DFT results

1. orthorhombic MnTi<sub>2</sub>O<sub>5</sub> (manganese titanium oxide) in Cmcm, T/K = 300: r²SCAN+U cubic forces at classical thermal displacements percent of harmonic 14, four phonon percent of heat carrying phonons scattering 9, tunnelling percent of conductivity 11